DFT results

With rev-vdW-DF2, we obtain for the band of the Si-H stretch of SiH3 bonded to Si (2 modes per cell) at the reacting site after the step Si2H6(g) → Si2H5* + H* (at two bonded surface atoms (bare Si and bare Si)) on otherwise hydrogen-terminated Si(110) surface (1.3 nm² cell) (remark: not checked against measurements; the product may have lower forms) an IR intensity per cell from the dynamic dipole normal to the surface of 69 km/mol.
With rev-vdW-DF2, we obtain for the band of the C-H stretch of CH bonded to two C and Ru (4 modes per cell) at the reacting site after the step O-H* + Ru(EtCp)(dmpd) → O-Ru(EtCp)* + Hdmpd (dmpd = 2,4-dimethylpentadienyl) on alpha-cristobalite SiO<sub>2</sub> (101) surface carrying 4.9 × 10¹⁴ single silanols/cm² (1.6 nm² cell) (remark: not checked against measurements; the product may have lower forms) an IR intensity per cell from the dynamic dipole normal to the surface of 3.0 km/mol.